Simulation summary

Compound, Symmetry, Case, Functional, Remark, True stress at 37.5% elongation [GPa], True stress at 40% elongation [GPa], True stress at 42.5% elongation [GPa], True stress at 45% elongation [GPa]
ruthenium monosilicide (RuSi), #221, "[111] tensile test under a steady hydrostatic tensile preload of 2 GPa, otherwise free to deform, stress and strain zeroed after preloading", RPBE, past the first instability in r2SCAN, 17.5, 17.4, 17.3, 16.9